Calculated properties

According to CCSD(T)//ωB97X-D3(BJ), gaseous AlCl(OH)2 (name: chlorodihydroxoaluminium) (remark: not checked against measurements) has an IE_v of 12.10 eV, an adiabatic IE of 11.30 eV, an EA_adiab of 0.44 eV and a vertical detachment energy (VDE) of the anion of 1.79 eV.
At the B2GP-PLYP-D3(BJ)//ωB97X-D3(BJ) level, gaseous NbF4 (name: niobium tetrafluoride) (remark: not checked against measurements) shows an IE_v of 8.92 eV, an adiabatic IE of 8.16 eV, an electron affinity (vertical) of 0.42 eV, an EA_adiab of 1.59 eV and a vertical detachment energy (VDE) of the anion of 2.44 eV.
At the ωB97M-V//ωB97X-D3(BJ) level, gaseous TiF4(C2H4) (name: (ethylene)tetrafluorotitanium) (remark: not checked against measurements) shows an IE_v of 11.20 eV, an adiabatic IP (cation fragments into a weakly bound complex) of 10.05 eV, an electron affinity (vertical) of 0.67 eV, an adiabatic electron affinity for forming the anion as weakly bound fragments of 1.77 eV and a vertical detachment energy (VDE) of the anion as a loosely bound fragment complex of 2.89 eV.
At the CCSD(T)//ωB97X-D3(BJ) level, gaseous SiI2 (name: diiodosilylene) shows an IE_v of 8.89 eV and an adiabatic IE of 8.68 eV.
At the PBE0-D3(BJ)//ωB97X-D3(BJ) level, gaseous Hf(NH2)3 (name: triamidohafnium) (remark: not checked against measurements) shows an IE_v of 5.97 eV, an adiabatic IE of 5.79 eV, an electron affinity (vertical) of 0.09 eV, an EA_adiab of 0.15 eV and a vertical detachment energy (VDE) of the anion of 0.35 eV.
At the ωB97M-V//ωB97X-D3(BJ) level, gaseous Zn(vinyl)2 (name: divinylzinc) (remark: not checked against measurements) shows an IE_v of 9.58 eV and an adiabatic IE of 9.00 eV.
According to CCSD(T)//ωB97X-D3(BJ), gaseous GaMe(iBu) (name: isobutyl(methyl)gallium) (remark: not checked against measurements) has an IE_v of 6.74 eV, an adiabatic IE of 5.69 eV, an electron affinity (vertical) of 0.66 eV, an EA_adiab of 1.14 eV and a vertical detachment energy (VDE) of the anion of 1.44 eV.
According to ωB97M-V//ωB97X-D3(BJ), gaseous YH(OEt)2 (name: diethoxohydridoyttrium) (remark: not checked against measurements) has an IE_v of 8.95 eV, an adiabatic IE of 8.29 eV, an electron affinity (vertical) of 0.18 eV, an EA_adiab of 0.44 eV and a vertical detachment energy (VDE) of the anion of 0.61 eV.
According to B2GP-PLYP-D3(BJ)//ωB97X-D3(BJ), gaseous Bi(NH2) (name: amidobismuth) (remark: not checked against measurements) has an IE_v of 7.40 eV, an adiabatic IE of 7.27 eV, an electron affinity (vertical) of 0.80 eV, an EA_adiab of 0.93 eV and a vertical detachment energy (VDE) of the anion of 0.93 eV.
At the r²SCAN-D4//ωB97X-D3(BJ) level, gaseous ZrCl2(NEt2) (name: dichloro(diethylamido)zirconium) (remark: not checked against measurements) shows an IE_v of 6.77 eV, an IE_ad (rearranged cation structure) of 6.45 eV, an electron affinity (vertical) of 0.52 eV, an EA_adiab of 0.61 eV and a vertical detachment energy (VDE) of the anion of 0.66 eV.
At the ωB97M-V//ωB97X-D3(BJ) level, gaseous HfEtCl (name: chloro(ethyl)hafnium) (remark: not checked against measurements; the spin-orbit correction may lower a closed shell slightly too much) shows an IE_v of 7.24 eV, an IE_ad (rearranged cation structure) of 6.66 eV, an electron affinity (vertical) of 0.59 eV and an EA_adiab of 0.72 eV.
According to PBE0-D3(BJ)//ωB97X-D3(BJ), gaseous ZrCl2(OMe) (name: dichloro(methoxo)zirconium) (remark: not checked against measurements) has an IE_v of 7.37 eV, an adiabatic IE of 7.11 eV, an electron affinity (vertical) of 0.73 eV, an EA_adiab of 0.80 eV and a vertical detachment energy (VDE) of the anion of 0.85 eV.